Calculated properties

Task: estimate the GGA-PBEsol result for BaSrNiVO6 (F-43m, no. 216).
Answer: density of states within about 0.2 eV of the Fermi energy 0.193 states/eV per atom, spin polarization near E_F 53.56 % and maximum atom-resolved spin moment 0.723 μ_B